We ran r2SCAN+D3(BJ) on Na3BS3 (C2/c) and found that its directionally averaged hole effective mass (harmonic mean) is 1.782 mₑ.
When Ga3Te2Se (Cm) is calculated with PBE+D3(BJ), the directionally averaged hole effective mass (harmonic mean) is 0.298 mₑ.
When an atomically thin sheet of GaInSeTe (Cm) (thickness 1 layer) is calculated with optB88-vdW (remark: doubtful), the directionally averaged hole effective mass (harmonic mean) is 0.224 mₑ.
We ran PBE+D3(BJ) on a sheet of brucite MgH2O2 (P-3m1) (2 layers) and found that its directionally averaged hole effective mass (harmonic mean) is 1.048 mₑ.
We ran DFT-LDA on PbSbAsO6 (P-31c) and found that its directionally averaged hole effective mass (harmonic mean) is 0.646 mₑ.
We ran DFT (PBE) on Li4Ge4Ta3NbO20 (Pm) and found that its directionally averaged hole effective mass (harmonic mean) is 2.634 mₑ and its alloy formation enthalpy from the Pnma parent compounds LiGeNbO5 and LiGeTaO5 is 0.477 meV/atom.
When Sb2STe2 (R3m) is calculated with DFT-LDA, the directionally averaged hole effective mass (harmonic mean) is 0.250 mₑ.
We ran DFT (PBEsol) on PbZrBa2O6 (Fm-3m) (remark: doubtful) and found that its directionally averaged hole effective mass (harmonic mean) is 1.198 mₑ.